Simulation summary

Within BLYP, the (101) facet of tetragonal Nb2Co2In (P4/mbm) (slab thickness = 8.4 Å) (remark: doubtful: it includes the strain energy of another functional's geometry) is found to have a surface energy γ of 1.51 J m⁻².